Calculated properties

otherwise H-passivated Si(001)-2×1 surface, reaction Si3H8(g) → Si2H5* + SiH3* (dissociative adsorption) at the two atoms of one dimer (bare Si and bare Si), 2.36 nm² surface cell by r²SCAN+rVV10 => Si-Si distance at the transition state (a bond that the reaction forms, shorter of two) 2.65 Å, Si-Si distance at the transition state (a bond that the reaction forms, longer of two) 2.84 Å, transition-state interatomic distance of the Si–Si bond broken in the reaction 2.48 Å, minimum possible magnitude of the imaginary frequency at the saddle point 231 cm-1
Cl-covered Si0.5Ge0.5(001)-2×1, strained to the lattice of Si (−2.0%), reaction SiCl2(g) + Cl* → SiCl3* (insertion in a surface bond) at a surface Si atom, 2.36 nm² cell by r²SCAN+rVV10 (remark: one random arrangement of the alloy) => transition-state interatomic distance of the Si–Si bond made in the reaction 2.78 Å, d(Si–Cl) at the TS (bond formed) 2.52 Å, transition-state interatomic distance of the Si–Cl bond broken in the reaction 2.20 Å, minimum possible magnitude of the imaginary frequency at the saddle point 81 cm-1
clean Si0.25Ge0.75(001)-2×1, strained to the lattice of Si (−3.0%), reaction SiH3CH3(g) → SiH2CH3* + H* (dissociative adsorption) at the two atoms of one dimer (bare Si and bare Si), 2.36 nm² cell by r²SCAN+rVV10 (remark: one random arrangement of the alloy) => transition-state interatomic distance of the Si–Si bond made in the reaction 2.76 Å, d(H–Si) at the TS (bond formed) 1.59 Å, transition-state interatomic distance of the Si–H bond broken in the reaction 1.76 Å, minimum possible magnitude of the imaginary frequency at the saddle point 158 cm-1